First-principles data

According to DFT-HSE06, oxygen vacancy near the a-Al2O3/a-InGa3Zn2O8 interface (3.0 Å into the amorphous Al2O3 from interface 1, at a site bonded to 3 Al) (remark: one site in one model; one charge is only metastable; a nearby site is lower; a lower state of another sort isn't counted; a lower structure may be missing; this method missed its lab check) has an Et − Ev (+2/+1), a-InGa3Zn2O8 of 3.08 eV, a depth of the (+2/+1) defect level below the conduction band edge of amorphous InGa3Zn2O8 of -0.22 eV, an Et − Ev (+2/+1), a-Al2O3 of 2.77 eV, a depth of the (+2/+1) defect level below the conduction band edge of amorphous Al2O3 of 2.67 eV, an Et − Ev (+2/0), a-InGa3Zn2O8 of 2.89 eV and a depth of the (+2/0) defect level below the conduction band edge of amorphous InGa3Zn2O8 of -0.03 eV. At the HISS level, oxygen vacancy near the a-HfO2/a-InGa3Zn2O8 interface (2.6 Å into the amorphous InGa3Zn2O8 from interface 2, at a site bonded to 1 Ga + 1 In + 1 Zn) (remark: one site in one model; a metastable level in HSE06; the glass itself may hold the carrier; the same calculation in HSE06 missed its lab check) shows an Et − Ev (+1/0), a-InGa3Zn2O8 of 2.98 eV.